Computed values

| compound | system | theory | remark | result |
|---|---|---|---|---|
| zinc blende GaN with Ca on 16.7% of the cation sites and Nb on 8.33% of the cation sites | stress-free, one quasi-random Ga36Ca8Nb4N48 cell | HSE06 on r2SCAN+rVV10 geometries | not checked against measurements | relative energy with respect to the wurtzite phase 95.1 meV per formula unit |
| hydrogen-terminated germanium (111) with one Ge-H bond per top-layer atom | etch step (*Ge)GeF3 + HF(g) + HF(g) → *GeH + GeF4(g) + HF(g) (HF breaking the last Ge-Ge back bond, with a second HF as the proton's relay; once the site has reacted with 2 HF), 1.25 nm² cell | RPBE//r2SCAN+rVV10 | not checked against measurements | co-adsorption energy of the two reactant molecules (negative if bound) -0.31 eV; ΔE_r for the most favorable site identified (isolated reactants → isolated products) -0.22 eV |
| oxidation of the Ga–Sb bond in the GaSb cluster model Ga(OH)2(H2O)-SbH2 by H2O2 in aqueous solution | 3 further explicit waters, etchant at 1 mol/L, multistep oxidation | ωB97M-V/C-PCM//B3LYP-D4 | this method missed its lab check; includes the metal's uptake of water; the metal may hold too few waters | Gibbs energy of the first transition state relative to the separated reactants (Ga-O forms, Ga-O breaks and 3 H transfers, 25 °C) 38.2 kJ/mol |
| greenockite (CdS) | K at the Cd position | r2SCAN+rVV10 with HSE06 band edges + a polaron self-interaction correction | a charge may not be stable; this method missed its lab check | E(0/-) - E_VBM 0.65 eV; E_CBM - E(0/-) 1.58 eV |
| fluorine-terminated anatase TiO2(101) with 5.2 terminal and 5.2 bridging F atoms per square nanometre | C atom (bonded to O and 2 C; one of 2 alike) of intact adsorbed acetylacetone (enol), coverage 0.86 per nm² | HSE06 ΔSCF on r2SCAN+rVV10 geometries | not checked against measurements; a bond of the surface opens | C 1s binding energy shift referenced to the C bonded to O and 2 C in gas-phase Hacac, C-O bond length 1.25 Å, C-C bond lengths 1.43 to 1.50 Å 1.41 eV |
| zircon-type HfSiO4 | La–vacancy complex (La_Hf–V_O), charge +1, atom: Hf with 7 O at 2.03 to 2.40 Å, 2.5 Å from the defect | r2SCAN ΔSCF | such values missed their lab check, which had only other elements; the frozen core may make Hf's shifts 10 to 20% too large | ΔE_B(Hf 4f) relative to the perfect crystal 0.50 eV; Hf 4f BE shift due to initial-state effects, relative to the perfect lattice 0.47 eV; screening contribution to the Hf 4f binding-energy shift with respect to the pristine crystal 0.03 eV |
| a free-standing (111) film of 6 cation layers cut from polar orthorhombic (Pca21) ZrO2 | polar axis c, with 1 × (OH⁻ added on the positive face and H⁺ added on the negative face), doped with 2 Y for Zr and 1 O vacancy per 46 Å² cell, dopants in the middle layers | PBEsol on r2SCAN+rVV10 geometries | not checked against measurements | E_sol vs. Y2O3 (bixbyite, consumed) and ZrO2 (monoclinic, released) 0.190 eV per Y |
| β-Si3N4(0001) with 6.0 NH2 and 6.0 NH per nm² | band of the bend of CH bonded to two C (the 5th highest in wavenumber of 9 such; 2 modes per cell) at the reacting site after the step N-H* + SiPh(OMe)3 → N-SiPh(OMe)2* + MeOH, 1.5 nm² cell | rev-vdW-DF2 | not checked against measurements; the product may have lower forms | out-of-plane IR intensity per cell 0.2 km/mol |